Computed values

Calculations on the (001) surface of AlCu (space group C2/m, no. 12) (outer planes as cut: Cu/Cu/Al/Al at depths of 0.0/0.1/1.3/1.5 Å, axes: 12.1 × 4.1 × 6.9 Å) with rev-vdW-DF2 (remark: not checked against measurements) yield a work function of 4.63 eV.
With HSE06 on r²SCAN geometries, we obtain for an O atom (bonded to 2 Ga and 1 Zn; 2.94 Å from the defect) at interstitial H (charge +1; as a hydroxyl; nearest metals Ga at 2.3 Å, Zn at 2.4 Å, Zn at 2.5 Å, Ga at 2.6 Å and Zn at 3.2 Å) in a-InGaZnO<sub>4</sub> model prepared by cooling at 3 K/ps (remark: such values missed their lab check; a learned potential made the glass) a quadrupole coupling C_Q of ¹⁷O of 4.83 MHz.
Calculations on the gas-phase ion-pair formation e⁻ + AlCpH → AlH⁺ + Cp⁻ + e⁻ with PBE0-D3(BJ)//ωB97X-D3(BJ) (remark: not checked against measurements) yield a thermochemical threshold energy at 0 K of 8.69 eV.
Calculations on the addition reaction MoO<sub>2</sub>Cl<sub>2</sub> + SiH<sub>4</sub> → MoO(SiH<sub>3</sub>)(OH)Cl<sub>2</sub> in the gas phase with CCSD(T)//ωB97X-D3(BJ) (remark: not checked against measurements) yield a reaction enthalpy at 298 K of 52.4 kJ/mol.
Calculations on dissociative ionization of gaseous WBr6 into WBr5 + Br⁺ + 2 e⁻ by electron impact with B2GP-PLYP-D3(BJ)//ωB97X-D3(BJ) (remark: not checked against measurements; includes a large, rough spin-orbit shift) yield a thermochemical threshold energy at 0 K of 13.36 eV.
With RPBE ΔSCF on r²SCAN+rVV10 geometries, we obtain for an N atom (bonded to H, N and C, and to Cu of the surface) of intact adsorbed MeNHNH2 on clean Cu(111) (adsorbed at an areal density of 1.14/nm²) (remark: not checked against measurements) a core-level N 1s binding-energy shift (relative to N bonded to H, N and C in gaseous MeNHNH2, after adding the adsorbate-free surface's work function) of -0.15 eV.
With scalar-relativistic LDA, we obtain for the isolated neutral As–Cd diatomic system (lowest electronic state found, head-on collision, vs. center-of-mass energy) (remark: not checked against measurements) a distance of closest approach (at 1 eV) of 1.983 Å, a distance of closest approach (at 3 eV) of 1.841 Å, a distance of closest approach (at 10 eV) of 1.620 Å, a distance of closest approach (at 30 eV) of 1.382 Å, a distance of closest approach (at 100 eV) of 1.119 Å and a distance of closest approach (at 300 eV) of 0.890 Å.
With r²SCAN-D4//PBE0-D3(BJ), we obtain for the gas-phase reaction ZnCl(OH) → Zn(OH) + Cl a bond dissociation enthalpy at 298 K of 434.2 kJ/mol.
Calculations on Be-doped polar orthorhombic Hf<sub>0.5</sub>Zr<sub>0.5</sub>O<sub>2</sub> (Pca2₁) with Be on 3.12% of cation sites and charge-compensating vacancies on 1.56% of O sites ((001) film, +2% biaxial strain, Zr<sub>16</sub>Hf<sub>15</sub>BeO<sub>63</sub> SQS cell, single domain, axis 1 = long axis, axis 3 ∥ P (fluorite reference)) with GGA-PBEsol (remark: not checked against measurements) yield an elastic constant C44 of 76 GPa, an elastic constant C55 of 60 GPa and an elastic constant C66 of 91 GPa.
Calculations on Hf-site W (W<sub>Hf</sub>) in CdI2-type HfS<sub>2</sub> with HSE yield a zero phonon line (hole capture at charge -1) of 1.11 eV, a relaxation energy (hole capture at charge -1) of 0.38 eV, a mean phonon energy (hole capture at charge -1) of 34 meV, a lower bound on the Huang Rhys factor (hole capture at charge -1) of 11.4, a classical barrier to nonradiative capture (hole capture at charge -1) of 0.34 eV and an emission peak if radiative (hole capture at charge -1) of 0.73 eV.
Calculations on *SiF<sub>2</sub>CH<sub>3</sub> → *SiFCH<sub>3</sub> + *F over W(110) with RPBE//rev-vdW-DF2 (remark: not checked against measurements) yield a reaction energy (each species adsorbed separately) of 0.21 eV.
Calculations on the second transition state for Si–O bond cleavage in Si(OSiH<sub>3</sub>)<sub>3</sub>-OH (SiO<sub>2</sub> cluster model) by H<sub>3</sub>PO<sub>4</sub> in aqueous solution (3 further explicit waters, etchant at 1 mol/L, associative path; at this point: H transfer) with ωB97M-V/SMD//B3LYP-D4 yield a Si-O Wiberg bond order (bond to the leaving group) of 0.49, an intrinsic atomic orbital charge on the central Si of 1.87 e and an intrinsic atomic orbital charge on the leaving O of -0.79 e.